{"formula": "ordered Ba2.5Sr0.5Ti2O7", "sg": "No. 38", "case": "+1% [001] uniaxial strain", "xc": "DSH", "calculated band-gap energy [eV]": 4.45}
{"formula": "SrB2PtO6", "sg": "No. 148", "case": "(0001) biaxial strain, ε = -1.2%", "xc": "HSE", "mean atomic volume [Å^3/atom]": 11.4}